With r2SCAN meta-GGA, we obtain for Ti replacing Si complexed with O at an interstitial site (Ti_Si–O_i) in 4H-SiC (4H polytype, charge +1, Cs symmetry, atom: the defect's O, with 1 C, 1 Si and 1 Ti as neighbours) a largest eigenvalue of the on-site force-constant matrix (all other atoms held fixed) of 48.4 eV/Å², an on-site IFC (intermediate axis, other atoms fixed) of 21.5 eV/Å² and a lowest eigenvalue of the single-atom Hessian (all other atoms frozen) of 4.27 eV/Å².
Calculations on C replacing N complexed with H at an interstitial site (C_N–H_i) in zinc-blende BN (charge 0, Cs symmetry, atom: the defect's C, with 1 H and 4 B as neighbours) with r2SCAN meta-GGA yield a largest eigenvalue of the on-site force-constant matrix (all other atoms held fixed) of 64.9 eV/Å², an on-site IFC (intermediate axis, other atoms fixed) of 46.7 eV/Å² and a lowest eigenvalue of the single-atom Hessian (all other atoms frozen) of 21.4 eV/Å².